compound; case; method; remark; energy relative to bulk corundum (α phase, R-3c) and isolated H2O at 0 K [meV per cation]
isolated slab of 6 cation layers cleaved from bulk α-Al2O3 (corundum, R-3c) along the (11-20) plane; top and bottom surfaces each with 1 H2O added per 36 Å², Miller indices of the 4.8 × 4.8 × 13.0 Å cell; r2SCAN+rVV10; not checked against measurements; 259.2